Compound	Functional	Remark	E_a for hopping along the fast-diffusion direction [eV]
single Ir adatom on Ir(111) at an C coverage of 0.25 ML	RPBE	not checked against measurements; the added element's arrangement is assumed	1.584